Simulation summary

| Crystal | System | Functional | Remark | Result |
|---|---|---|---|---|
| the reaction SiClF3* → SiF3* + Cl* on Si-terminated CoSi2(111) | - | harmonic transition-state theory on r2SCAN+rVV10//rev-vdW-DF2 | the same calculation in rev-vdW-DF2 missed its lab check on barriers | log10 of the forward rate constant in s⁻¹ (200 °C) 2.7; log10 of the forward rate constant in s⁻¹ (300 °C) 4.4; log10 of the forward rate constant in s⁻¹ (400 °C) 5.5; log10 of the backward rate constant in s⁻¹ (300 °C, per site at unit coverages) -3.5; log10 of the reaction probability per collision from the gas (300 °C) -9.1 |
| gaseous Rh(CH3C(O)CHC(CH2)O)(cod) | cod: 1,5-cyclooctadiene | ωB97M-V//ωB97X-D3(BJ) | - | ground-state spin multiplicity 2 |
| the reaction BCl* + H* → HCl* + B* on Mo(321) | - | harmonic transition-state theory on r2SCAN+rVV10//rev-vdW-DF2 | the same calculation in rev-vdW-DF2 missed its lab check on barriers; only an estimate, as no saddle converged | log10 of the forward rate constant in s⁻¹ (200 °C, per site at unit coverages) -20.2; log10 of the forward rate constant in s⁻¹ (300 °C, per site at unit coverages) -14.3; log10 of the forward rate constant in s⁻¹ (400 °C, per site at unit coverages) -10.1; log10 of the backward rate constant in s⁻¹ (300 °C, per site at unit coverages) 3.7 |
| chlorine substituting for oxygen in amorphous indium zinc oxide with In:Zn = 1:3 | site: O, original first shell: 3 Zn at 1.95/1.98/2.01 Å + 1 In at 2.22 Å | HSE06 (relaxed in HSE06) | a learned potential made the glass; not checked against measurements; one site in one model | transition level below conduction band (+1/-1) -1.49 eV |
| L1_2 Al3Sc(111) homojunction at an interfacial F coverage of 8.1 atoms nm⁻² | listed bottom first, close-packed rows parallel across the junction, the two leads twinned | PBEsol + Landauer transport | the same calculation in r2SCAN missed its lab check on sharp joins of pure metals; an idealized interface; a lower structure may exist | specific resistance 2.60 fΩ m²; mean electron reflection probability 58.4 %; Landauer conductance per area 0.2249 ×10¹⁵ S/m² |
| (100)-oriented TiO2/SiO2 superlattice in the rutile structure | 1/3 cation-layer sequence, stress-free, sp. gr. P2/m, ideal rutile axis convention | DFT-LDA | the same calculation in r2SCAN+rVV10 missed its lab check; undoped rutile TiO2 comes out much too soft | soft-mode frequency along a 311 cm-1; soft-mode frequency along b 311 cm-1; soft-mode frequency along c 107 cm-1; soft-mode share of the ionic permittivity along a 0.17; soft-mode share of the ionic permittivity along b 0.38; soft-mode share of the ionic permittivity along c 0.85 |
| amorphous In-Ga-Zn oxide (In:Ga:Zn = 2:2:1) | H atom (neighbours In at 1.87 Å (which has 5 O), In at 2.03 Å (5 O); nearest O at 2.55 and 2.76 Å) at interstitial H (charge -1; as H on metal; nearest metals In at 1.9 Å, In at 2.0 Å, In at 2.8 Å, In at 3.1 Å and In at 3.4 Å) | DFT (r2SCAN) | such values missed their lab check, which had only other elements; a learned potential made the glass; usually not the lowest form at this charge | quadrupole coupling C_Q of ²H 0.057 MHz; field-gradient asymmetry η 0.11 |
| amorphous In-Ga-Zn-O (In:Ga:Zn = 4:2:3) | O atom (bonded to 2 In and 2 Ga; to 2 In and 1 Ga without the defect; 3.24 Å from the defect) at an O vacancy holding one H (charge -1; as H on metal; the missing O was bonded to 2 In and 1 Ga; nearest metals In at 1.9 Å, In at 2.1 Å, Ga at 2.9 Å, In at 3.1 Å and Ga at 3.2 Å) | DFT (r2SCAN) | such values missed their lab check; a learned potential made the glass; it may ionize in a larger cell; metals trap two of the electrons, and in HSE06 such forms are almost never as stable as charge +1; includes a lasting rearrangement of the glass | quadrupole coupling C_Q of ¹⁷O 1.97 MHz; field-gradient asymmetry η 0.86 |
| atomic N adsorbed on Si/Ti-terminated C54-TiSi2(131) (axes a < b < c) | - | rev-vdW-DF2 | - | net Bader charge on the adsorbate -1.74 e; work function change on adsorption (one adsorbate per 1.11 nm²) 0.14 eV; highest harmonic wavenumber of the adsorbate 620 cm-1 |
| gaseous CH3CH(CH3)NCHCHNC(CH2)CH3 | - | PBE0-D3(BJ) | - | dipole moment 0.69 D; HOMO energy -6.80 eV; theoretical HOMO-LUMO gap 5.03 eV; zero-point energy 546.2 kJ/mol; standard entropy at 298 K 445 J/(mol K) |
| amorphous Si3N4, surface groups: 4.3 NH2/nm² + 4.3 NH/nm² | reaction [C2H3O2]* + Hf(NO3)4 → NO3* + [C2H3O2]Hf(NO3)3 at a full inhibitor layer of acetic acid (bound by AcOH + NH2* → C2H3O2* + NH3; 4.3 per nm²), A = 1.16 nm² per cell | rev-vdW-DF2//r2SCAN+rVV10 | not checked against measurements; its edge-sharing tetrahedra may be unusually reactive; one patch of a glass that a learned potential made; the slab has a lower form | reaction energy (from the separated reactants to the separated products) 0.88 eV |
| the reaction CH3C* → CH2C* + H* on W(110) | - | RPBE//rev-vdW-DF2 | not checked against measurements | reaction energy (each species adsorbed separately) 0.13 eV |
| InGaZnO4 (amorphous, low density, 5.53 g/cm³) | O atom (bonded to 1 In, 1 Ga and 1 Zn at 1.83 to 2.11 Å) (the higher in coupling of 2 such), undefected host, quenched structure no. 4 | r2SCAN with semicore states | such values missed their lab check; a learned potential made the glass | quadrupole coupling C_Q of ¹⁷O 5.36 MHz |
| Hf0.5Zr0.5O2 in the antipolar Pbca structure, dual-substituted on the cation sublattice with 3.12% Sc and 3.12% Ta | fully relaxed Hf15Zr15ScTaO64 supercell, one special quasi-random structure | DFT (r2SCAN) | not checked against measurements | shortest edge of the pseudocubic cell 5.019 Å; middle edge of the pseudocubic cell 5.075 Å; longest edge of the pseudocubic cell 5.242 Å |
| a free-standing (100) film of 6 cation layers cut from brookite (Pbca) TiO2 | indexed on a 9.2 × 5.4 × 5.1 Å cell, with 1 HCl taken up on each face per 28 Å² cell | HSE06 on r2SCAN+rVV10 geometries | not checked against measurements; sensitive to the arrangement of H | magnitude of the difference between its faces' vacuum levels 0.01 eV; change in ionisation energy from the bare film (from the bulk band edge, mean of both faces) 0.50 eV |
| isolated system of one neutral palladium atom and one neutral xenon atom | lowest-lying electronic state obtained | scalar-relativistic r2SCAN | - | highest occupied orbital energy (1.4 Å apart) -6.36 eV; highest occupied orbital energy (1.5 Å apart) -6.18 eV; highest occupied orbital energy (1.6 Å apart) -6.05 eV; highest occupied orbital energy (1.8 Å apart) -5.86 eV; highest occupied orbital energy (2 Å apart) -5.52 eV; highest occupied orbital energy (2.2 Å apart) -5.00 eV |